Simulation summary

1. single gas-phase pair of neutral He and Y atoms, head-on impact, CM-frame energies, lowest electronic state obtained: scalar-relativistic PBE0 (remark: not checked against measurements) minimum interatomic separation R_min in a collision at 1 eV 1.807 Å, minimum interatomic separation R_min in a collision at 3 eV 1.515 Å, minimum interatomic separation R_min in a collision at 10 eV 1.216 Å, minimum interatomic separation R_min in a collision at 30 eV 0.931 Å, minimum interatomic separation R_min in a collision at 100 eV 0.645 Å, minimum interatomic separation R_min in a collision at 300 eV 0.4388 Å
2. clean (010) surface of orthorhombic NiSi (Pnma, b < a and b < c), reaction aniline → NHPh* + H* (by N-H scission), 1.13 nm² supercell: r2SCAN+rVV10 (remark: the slab has a lower form) q_Bader of the reacting Ni atom at the transition state -0.39 e, q_Bader of the reacting N atom at the transition state -1.17 e, q_Bader of the reacting H atom at the transition state 0.02 e
3. Pca21-phase HfO2 with W on 6.25% and vacancies on 3.12% of the cation sites, the vacancies compensating the dopant charge, fully relaxed, single Hf29W2O64 SQS: DFT-LDA (remark: not checked against measurements) lattice constant a 5.182 Å, b 4.958 Å, c-axis length 4.984 Å
4. single Cd atom on suspended graphene with a hexavacancy (one C6 ring missing) whose 6 rim atoms are each saturated with one H: r2SCAN+rVV10 (remark: this method missed its lab check) E_bind at the most favourable binding site, free-atom reference, positive when bound 0.24 eV, ETS (through-sheet penetration, free atom = 0) 2.32 eV, most favorable site energy measured from bulk cadmium 1.09 eV, ΔETS for passing through the sheet (ref. bulk Cd) 3.64 eV, energy of the lowest-energy site referenced to the adatom on the pristine sheet -0.06 eV, ETS for penetration vs. adatom on the pristine sheet 2.49 eV
5. MoO(NH2)Cl2*-to-MoO(HCl)(NH)Cl* conversion on Mo/N-terminated beta-Mo2N(001): optB88-vdW//rev-vdW-DF2 (remark: this method puts whole depositions too far uphill) ΔrE for separately adsorbed species 2.49 eV
6. amorphous phase of SiO2, one H2O molecule, at the migration bottleneck of one glass model, inside a ring with 8 Si and 8 O members, centred 2.16 Å from the nearest atom before gas insertion, tightest contact 2.00 Å from guest H to host O: r2SCAN on r2SCAN+rVV10 geometries (remark: the same calculation in r2SCAN+rVV10 missed its lab check on average over such films; a learned potential made the glass) permeation barrier (highest point on the lowest-barrier path through the glass, relative to the free gas) 0.30 eV, overall diffusion barrier along the optimal minimum-energy path (MEP) through the glass, referenced to the lowest-energy site 0.65 eV
7. OH-terminated amorphous Al2O3 (7.2 OH nm⁻²), reaction O-[C4H12NSi]* + WF6 → O-WF5* + [C4H12NSi]F at a full inhibitor layer of bis(dimethylamino)dimethylsilane (bound by SiMe2(NMe2)2 + H* → SiC4H12N* + C2H7N; 1.8 per nm²), less one molecule per cell,, 1.11 nm² supercell: optB88-vdW//r2SCAN+rVV10 (remark: not checked against measurements; an unconfirmed saddle; one patch of a glass that a learned potential made; other bonds change too; the slab has a lower form) TS energy relative to separated reactants -0.38 eV, transition-state energy relative to the adsorbed state 0.54 eV
8. amorphous gallium zinc oxide with an atomic Ga:Zn ratio of 1:5, O atom (bonded to 4 Zn; 3.02 Å from the defect) at interstitial H (charge -1; as H on metal; nearest metals Zn at 1.7 Å, Zn at 1.8 Å, Zn at 2.6 Å, Zn at 3.3 Å and Zn at 3.3 Å): r²SCAN (remark: such values missed their lab check; a learned potential made the glass; usually not the lowest form at this charge) oxygen-17 quadrupolar coupling C_Q 1.96 MHz, quadrupole asymmetry parameter η 0.71
9. TiN (titanium nitride) (Fm-3m), (113) surface plane, unreconstructed, vicinal to N-terminated (111), second most stable step-edge termination (PBEsol, mid-range chemical potentials), lowest-coordinated atom 3-fold Ti, deficit of 1.3 N atoms per period relative to bulk plus terraces: RPBE on rescaled PBEsol geometries (remark: not checked against measurements) WF 3.22 eV [observed: TiN (Fm-3m): work function = 4.7 eV]
10. electron-induced dipolar dissociation of gaseous CF3OCF=CF2 into F⁻ and CF2OCFCF2⁺, parent molecule: perfluoro(methyl vinyl ether): PBE0-D3(BJ)//ωB97X-D3(BJ) (remark: not checked against measurements) thermochemical threshold Eth(0 K) 10.03 eV
11. perovskite-type SrSnO3, Pnma, cell relaxed at zero pressure, pseudocubic frame with a ≤ b ≤ c: r2SCAN+rVV10 (remark: this method missed its lab check) soft-mode wavenumber along a 149 cm^-1, soft-mode frequency along the b axis 151 cm^-1, ω_soft (E ∥ c) 151 cm^-1, soft-mode fraction of the ionic dielectric constant along a 0.30, proportion of the ionic dielectric response along b arising from the soft phonon 0.15, relative weight of the soft mode in the phonon part of the permittivity (E ∥ c) 0.15
12. monoclinic HfO2 (P21/c), Ni on Hf's site, charge 0, spin 1, about C1 symmetry: PBEsol on HSE06 geometries (remark: the ground state is unsure; not a gapped ground state in this method) net unpaired spin on all hafnium atoms combined -0.01 electrons, net unpaired spin on all nickel atoms combined 0.92 electrons, net unpaired spin on all oxygen atoms combined 1.09 electrons
13. Ir (Fm-3m), dissolved Hf: PBEsol on r2SCAN geometries (remark: the same calculation in r2SCAN missed its lab check on differences between solutes) activation energy for vacancy-mediated diffusion at equilibrium, referenced to the most stable site 4.53 eV
14. epsilon-cobalt monosilicide, point defect Sc_Co: RPBE (remark: not checked against measurements) relaxation volume 14.2 Å3, strain derivative of the formation energy under tensile biaxial strain in the (001) plane -222 meV/%, strain derivative of the defect formation energy under uniaxial tension along [100] -79 meV/%
15. decomposition of surface-bound MoOCl to surface-bound MoO and chlorine adatom on Mo(111): RPBE//rev-vdW-DF2 (remark: this method puts whole depositions too far uphill) ΔrE for separately adsorbed species -0.01 eV
16. gaseous Ta(NtBu)(NEt2)2⁻, singlet, anion of: (tert-butylimido)bis(diethylamido)tantalum: ωB97X-D3(BJ) Hirshfeld partial charge on tantalum 0.20 e, NtBu Hirshfeld charge -0.54 e, Hirshfeld charge on each diethylamido ligand -0.33 e
17. SiH3I adsorbed on Si/Ti-terminated Ti5Si3(0001): rev-vdW-DF2 (remark: this method missed its lab check; the program warned about an electronic state; an adsorbate has partly split) binding energy to the surface (negative if bound) -2.88 eV, E_f [SiH4(g)/HI(g)/H2(g) reference] -3.53 eV
18. wurtzite AlN with Y replacing Al at the 180° domain wall on (10-10), zigzag inversion domain boundary (IDB*), charge state q = 0, one defect per 93 Å² of wall, planar wall motion: LDA on r2SCAN+rVV10 geometries (remark: not checked against measurements) Ea for the wall step through the defect, easier direction 3.073 eV, activation energy of the single wall step that crosses the defect, taken in the harder direction 3.225 eV, Ea for domain-wall motion past the defect (overall, easy direction) 3.145 eV, largest overall uphill energy for the domain wall to get past the defect, harder of the two directions 3.225 eV, Eb of the pristine domain wall (same wall area) 2.976 eV
19. polar orthorhombic (Pca21) Hf0.5Zr0.5O2 with Y on 6.25% of the cation sites and compensating vacancies on 1.56% of the O sites, (001) film at +2% biaxial strain, one quasi-random Hf15Zr15Y2O63 cell, uniform polarization reversal with the polar and spacer layers swapping roles: r²SCAN (remark: not checked against measurements) reaction energy of polarization switching, E_final − E_initial, without dopant rearrangement 7.4 meV per formula unit, Psp (half the switching charge along c) 38.3 μC cm⁻²
20. HfZrO4 (HZO) (Cmmm), point defect N_O, at the 4g position coordinated by 1 Hf and 2 Zr atoms, mean bond length 2.10 Å, optimal growth conditions for incorporation, with N and O chemical potentials of -1.03 and -4.13 eV referenced to the pure elements: r2SCAN with HSE06 band edges (remark: an unsure finite-size correction; the host itself is unstable; the chemical potentials are unsure; not checked against measurements) formation energy E_f of the defect with charge +5 for a Fermi level at the top of the valence band -4.74 eV
21. free-standing 2H-WSe2 monolayer with Nb at the Se site: HSE (remark: a lower bound, as the guest's own compounds aren't counted; not checked against measurements) defect formation energy in the neutral charge state, W-rich limit, bulk bcc Nb as the Nb reservoir 3.24 eV, defect formation energy in the neutral charge state, Se-rich limit, bulk bcc Nb as the Nb reservoir 4.21 eV
22. diamond cubic silicon, point defect Mg_Si, charge +1, spin 3/2, about Td symmetry, nucleus: Si with 3 Si at 2.33 Å and 1 Mg at 2.59 Å, 2.59 Å from the atom with the most spin, mean of 4 alike: r2SCAN on HSE06 geometries (remark: a mean over unlike nuclei or directions; the isotropic part lacks core polarization) ²⁹Si isotropic hf coupling (Axx + Ayy + Azz)/3 -23.9 MHz, silicon-29 dipolar hyperfine coupling constant (A∥ − A_iso)/2 -11.4 MHz
23. interstitial N at the coincidence interface of tetragonal MoSi2(110) with Ti(0001), most stable solute site, one solute atom every 0.71 nm², 4:9 match of surface cells, rotated 0.1°, Ti strained 2.8% and 2.5% in-plane: r²SCAN (remark: an idealized interface, with no sites tried inside the Ti) r_min(N–Ti) measured from the solute 1.96 Å, r_min(N–Mo) measured from the solute 2.19 Å, q_Bader of the N solute -1.78 e, V_Voronoi of the N solute 9.4 Å3
24. pristine rhodium (111) substrate, Al atom (bonded to 2 Cl and C, and to 3 Rh of the surface) of intact adsorbed AlMeCl2, adsorbate coverage of 1.01 per nm²: r2SCAN on r2SCAN+rVV10 geometries net Bader charge of the aluminum atom in the ground state 2.24 e, q_Bader(Al) with the core hole (hole charge included) 1.76 e, screening electrons gained by the adsorbate with the core hole (Bader count, which overstates charge transfer) 1.25